Cs2TeCl4Br2 in I4/mmm, (100) surface, 15.1 Å film; PET-OMat-S (machine-learned potential); surface energy: 0.05 J/m2
Cu8Sb in I4/mmm, (110) surface, 11.0 Å film; MS1 (remark: doubtful: it includes the strain energy of another functional's geometry); surface energy: 1.70 J/m2
Ag2PdO2 in Immm, orthorhombic, (010) surface, 6.7-Å-thick slab; r2SCAN; surface energy: 0.95 J/m2
Ta5Fe in P4/mmm, (101) surface, 12.1 Å film; AM05 (remark: doubtful: it includes the strain energy of another functional's geometry); surface energy: 3.13 J/m2